Simulation summary

| formula | space group | system | functional | remark | substitutional energy [eV] |
|---|---|---|---|---|---|
| K3H2F | I4/mmm | Cl substituting for F, 1 in 9 | r2SCAN | - | 1.59 |
| Cu$_{3}$In$_{2}$GaSe$_{6}$ | C2, #5 | manganese dopant on a copper site (site 2 of 4), 1/6 substitution | rMS-RPBEl | doubtful: it includes the strain energy of another functional's geometry | 0.07 |
| TaIrSi | Pnma, #62 | lead dopant on an iridium site, 1/8 substitution | PBEsol | - | 6.04 |
| TaWGeSi$_{3}$ | P4mm, #99 | zirconium dopant on a tungsten site, 1/4 substitution | WC | doubtful: it includes the strain energy of another functional's geometry | -0.49 |